First-principles data

Calculations on Pd2NiSb6 in No. 162 with HSE06 yield an average DOS within approximately ±0.2 eV of the Fermi level of 0.303 states/eV per atom.
Calculations on the (11-20) TaVMoC2 surface in No. 160 (4.5 Å film) with N12 yield an average DOS within approximately ±0.2 eV of the Fermi level of 0.673 states/eV per atom.
Calculations on the (110) Hf6N5 surface in No. 12 (13.7 Å film) with PBEsol yield an average DOS within approximately ±0.2 eV of the Fermi level of 0.406 states/eV per atom.
With GAM, we obtain for VW2Ge3Si3 in I4mm an average DOS within approximately ±0.2 eV of the Fermi level of 0.308 states/eV per atom.
Calculations on hcp Ba with HSE06 yield an average DOS within approximately ±0.2 eV of the Fermi level of 1.325 states/eV per atom and a Fermi velocity averaged over the Fermi surface of 2.976 10⁵ m/s.
Calculations on BaLaPd2Sb2 in No. 164 with r2SCAN yield an average DOS within approximately ±0.2 eV of the Fermi level of 0.297 states/eV per atom.
Calculations on the (10-10) LaAg2Zn surface in No. 166 (7.9 Å film) with EV93 (remark: doubtful: the cells may differ in a second way, such as a distortion that only some of them made, so their differences needn't come from the stated change) yield an average DOS within approximately ±0.2 eV of the Fermi level of 0.788 states/eV per atom.
With PBEsol, we obtain for the (11-20) Y2SnC surface in No. 194 (7.2 Å film) (remark: doubtful) an average DOS within approximately ±0.2 eV of the Fermi level of 0.517 states/eV per atom.
Calculations on the (010) Ag3Zn3Ga2 surface in No. 12 (5.1 Å film) with LDA yield an average DOS within approximately ±0.2 eV of the Fermi level of 0.313 states/eV per atom.
With HSE06, we obtain for the (11-20) surface of Ti3VC2Sb2 in P3m1 (8.0 Å film) an average DOS within approximately ±0.2 eV of the Fermi level of 0.272 states/eV per atom.
Calculations on the (110) surface of ScRu2Bi in Fm-3m (6.8 Å film) with LDA yield an average DOS within approximately ±0.2 eV of the Fermi level of 0.987 states/eV per atom.
Calculations on the (100) ScTiP surface in No. 129 (13.0 Å film) with rev-vdW-DF2 yield an average DOS within approximately ±0.2 eV of the Fermi level of 1.110 states/eV per atom.